Calculated properties

When hafnium tin oxide (Hf$_3$SnO$_8$) (No. 3) is calculated with DFT (r2SCAN), the E$_{form}$ is -3.29 eV atom⁻¹.
We ran DFT (r2SCAN) on gadolinium silver rhodium fluoride (GdAg$_{24}$Rh$_7$F$_{48}$) (No. 2) and found that its E$_{form}$ is -1.58 eV atom⁻¹.
We ran DFT (r2SCAN) on calcium silver rhenium oxide (CaAgReO$_5$) (No. 129) and found that its E$_{form}$ is -1.90 eV atom⁻¹.
When Na2Ba4C12H7 (P3m1) is calculated with r2SCAN+rVV10, the E$_{form}$ is -0.29 eV atom⁻¹.
We ran r2SCAN+rVV10 on barium silver carbide (Ba$_7$Ag$_8$C$_{32}$) (No. 47) and found that its E$_{form}$ is -0.12 eV atom⁻¹.
When Ga$_3$In$_7$GdCsTe$_{12}$ (No. 23) is calculated with r2SCAN+rVV10, the E$_{form}$ is -0.53 eV atom⁻¹.
When calcium titanium oxide (CaTi$_2$O$_5$) (No. 63) is calculated with DFT (r2SCAN), the E$_{form}$ is -3.33 eV atom⁻¹.
When strontium gadolinium oxide (Sr$_{21}$Gd$_2$O$_{24}$) (No. 10) is calculated with DFT (r2SCAN), the E$_{form}$ is -3.04 eV atom⁻¹.
When titanium tantalum gold nitride (TiTaAuN) (No. 164) is calculated with DFT-PBEsol, the E$_{form}$ is -1.00 eV atom⁻¹.
We ran r2SCAN+rVV10 on calcium scandium oxide (Ca$_2$Sc$_2$O$_5$) (No. 166) and found that its E$_{form}$ is -3.51 eV atom⁻¹.
We ran r2SCANh on Sn$_7$PdBi$_4$Y$_4$O$_{28}$ (No. 1) and found that its E$_{form}$ is -2.13 eV atom⁻¹.
When Sc$_2$La$_2$BaSi$_2$S (No. 129) is calculated with DFT (r2SCAN), the E$_{form}$ is -1.10 eV atom⁻¹.
We ran DFT (r2SCAN) on iron vanadium silicide (Fe$_2$VSi) (No. 131) and found that its E$_{form}$ is -0.33 eV atom⁻¹.
We ran DFT (r2SCAN) on La8Ti7TcSb8O48 (P312) and found that its E$_{form}$ is -2.77 eV atom⁻¹.
We ran DFT (r2SCAN) on Ag7PdF4 (P2/m) and found that its E$_{form}$ is -0.81 eV atom⁻¹.
When the Ta-Ni-Pd compound TaNi$_2$Pd (No. 59) is calculated with DFT (r2SCAN), the E$_{form}$ is -0.36 eV atom⁻¹.